Computed values

When rhombohedral Sn2AsPS6 (#146) is calculated with mBEEF (remark: doubtful: it includes the strain energy of another functional's geometry), the ΔE_mix vs. R-3 SnPS3 and R-3 SnAsS3 is -1.013 meV per atom.